First-principles data

According to r2SCAN+rVV10, 1T-HfTe2 (P-3m1) (+1.6% uniaxial strain along [11-20]) has a density of states within about 0.2 eV of the Fermi level of 0.149 states/eV per atom.
According to hybrid DFT (HSE06), Ag2Bi2SeS5 (Cm) (under an applied pressure of 3 GPa) (remark: doubtful: the average over energy may be far from the value at the Fermi level itself, and can even change the other way) has a density of states within about 0.2 eV of the Fermi level of 0.365 states/eV per atom.